Calculated properties

| Compound | Symmetry | System | Theory | Remark | Result | measured |
|---|---|---|---|---|---|---|
| SnAuSb₂ | Cmmm | P = 2 GPa | DFT (r2SCAN) | without LO-TO splitting | top optical phonon 137 cm-1 | - |
| Pb₂SnGeSe₈ | P2/m | - | r2SCAN+rVV10 | - | energy of formation -0.18 eV/atom | - |
| Sb2O3 | P31c | - | GLLB-SC | - | calculated band gap 3.39 eV | Sb2O3 (phase not stated): band gap = 4.2 eV |
| WTi₃N₂ | Imma | - | optB88-vdW | - | density of states within about 0.4 eV of the Fermi level 0.659 states/eV per atom | - |
| TeSe₂ | C2 | +1.6% strain applied along the [010] axis | rVV10 | doubtful: it relaxed to a cell whose proportions differ from the given one's by over 8%; without LO-TO splitting | top optical phonon 168 cm-1 | - |
| CuRhTe₄ | P2/m | - | DFT (PBEsol) | - | volume 23.7 Å³/atom | - |
| TaMo2C3 | P-6m2 | - | AM05 | doubtful: it includes the strain energy of another functional's geometry | energy of formation -0.21 eV/atom | - |
| AgCu | P6̄m2 | - | TPSS | - | calculated band gap 0.00 eV | - |